DFT results

antiferrodistortive strontium titanate, Al–H complex (Al_{Ti}–H_{i}), net charge 0 e by DFT-r2SCAN (remark: such values missed their lab check, which had only other elements) => Sr 3d core-electron binding energy shift ΔCEBE referenced to defect-free bulk (initial-state model, mean of 2 atoms at a distance of 2.8 Å from the defect centre) -0.02 eV, Ti 2p EB(defective) − EB(pristine) in the initial-state picture for an atom 3.2 Å from the defect centre -0.17 eV, Sr 3d EB(defective) − EB(pristine) in the initial-state picture for an atom 4.2 Å from the defect centre -0.03 eV